Simulation summary

According to LDA, a (001) film of calcium oxide (CaO2) (t ≈ 14 Å, outermost Ca atoms replaced with Sr) has an E_vac − E_CBM of 1.56 eV.

At the r2SCAN+SOC level, neutral v_Hf (3-fold site) in hafnium tin nitride (Hf3SnN2) (No. 194) (36-atom supercell) shows a D(E) averaged from about 0.4 eV below to about 0.4 eV above EF of 0.331 states/eV per atom.

According to PET-MAD-S 1.6 (machine-learned potential), the (111) surface of francium tungsten bromide (Fr2WBr6) (No. 225) (film thickness 6.2 Å) has a surface energy per unit area of 0.13 J m⁻².

At the PBEsol level, Sn2Pb8Se6Te3S (No. 6) shows a cell volume per atom of 29.2 Å^3/atom.

At the r2SCAN level, In2PSb(100) (No. 5) (film thickness 4.4 Å) shows an E_vac − E_CBM of 3.56 eV.

According to EV93, the (0001) surface of NbNi3 (R-3m) (12.8 Å film) has a calculated energy gap of 0.00 eV.

At the r2SCAN+rVV10 level, Fe_Co in cobalt telluride (CoTe) (No. 129) (1/16 substitution) shows a D(E) averaged from about 0.4 eV below to about 0.4 eV above EF of 0.715 states/eV per atom, a spin polarisation of the electronic states near the Fermi level of -19.69 %, a net spin magnetization integrated over the cell of 30.2 μ_B and a maximum local spin moment of 3.014 μ_B.

According to r2SCAN+D3(BJ), the (10-10) surface of TaW6 intermetallic (No. 148) (film thickness 3.4 Å) (remark: doubtful: it includes the strain energy of another functional's geometry) has a surface energy per unit area of 3.99 J m⁻².